Simulation summary

r²SCAN on r²SCAN+rVV10 geometries gives reacted acetone (inserted into a surface Si-Si bond) on silicon (100) surface in the 2×1 reconstruction with one chlorine atom bonded to each dimer atom (coverage 0.85 per nm²) (remark: other products may be lower) a ΔE_vac (adsorbate-covered minus adsorbate-free surface) of -0.45 eV.
r²SCAN-D4//ωB97X-D3(BJ) predicts that the gas-phase electron-impact dissociative ionization SnCl2(CO) + e⁻ → CO⁺ + SnCl2 + 2e⁻ (remark: not checked against measurements) has a thermodynamic energy threshold E_thr at 0 K of 14.03 eV.